| compound | case | theory | remark | smallest pseudocubic lattice constant [angstrom] | intermediate pseudo-cubic cell parameter [angstrom] | longest cell edge in the pseudocubic setting [angstrom] |
|---|---|---|---|---|---|---|
| lanthanum and hydrogen co-doped monoclinic HfO2 (P21/c) with cation-site and anion-site dopant fractions of 6.25% and 3.12% respectively | no applied stress, one SQS realization with cell contents Hf30La2O62H2 | r²SCAN+rVV10 | not checked against measurements | 5.120 | 5.215 | 5.271 |
| antipolar Pbca-ZrO2 with 6.25% of the host cations replaced by scandium and 3.12% by molybdenum | no applied stress, one SQS realization with cell contents Zr29Sc2MoO64 | r²SCAN+rVV10 | not checked against measurements | 5.020 | 5.075 | 5.249 |